Calculated properties

PBEsol ΔSCF on r2SCAN+rVV10 geometries predicts that a surface Ni atom (bonded to 6 Al and 4 Ni, and to C of the adsorbate; 0.1 Å below the adsorbate-free surface's top heavy atom; one of 2 alike) beside reacted ZnMe2 (split into CH3Zn (on Al and Ni) and CH3 (on Al and Ni)) on pristine NiAl(110) (surface coverage 1.08 nm⁻²) (remark: its lab check passed, but had no case like this; other products may be lower) has a BE(Ni 2p3/2) relative to the Fermi edge with single-line experimental calibration of 852.60 eV and a XPS chemical shift of Ni 2p3/2 from the substrate component of -0.27 eV.